DFT results

GaVO4 (C2221)
functional: r2SCAN+U
atomic volume: 18.1 A^3/atom